First-principles data

interfacial Ta at coincident W(001)/TiN(001), substituting on the most open W site, one solute atom per 0.80 nm², matched at 8:9 surface cells, rotated by 45°, TiN strained by -0.2% and -0.2% | r2SCAN meta-GGA (remark: not checked against measurements; an idealized interface, with no sites tried inside the TiN) | segregation energy from a substitutional site in bulk W (negative if bound): 0.10 eV
aluminum solute at the Σ3[1-10](111) symmetrical tilt grain boundary in body-centered cubic tungsten, substituting on the most compressed W site, one solute atom per 0.70 nm² | r2SCAN meta-GGA (remark: this method missed its lab check) | segregation energy from a substitutional site in bulk W (negative if bound): -0.44 eV